PET-MAD (a learned potential that was trained on r²SCAN), at its own relaxed structure and not DFT's gives BeSO4 (space group I-4) a formation energy of -2.0 eV/atom. Experimentally, BeSO4 (I-4) has a formation enthalpy of -1198 kJ/mol, or -2.07 eV/atom (298 K).